Simulation summary

When a Ga vacancy near the interface of Al2O3 on In0.5Ga0.5As(001) with As surface termination (8.4 Å from interface 2 on the In0.5Ga0.5As side, lower As-terminated In0.5Ga0.5As (001) abutting Al2O3, 4×As coordination) is calculated with hybrid DFT (HSE06) (remark: one site in one model; shallow levels aren't counted; the defect moves or rebonds away from this site), the stable charge state for EF from EV to EC in In0.5Ga0.5As is 1 e.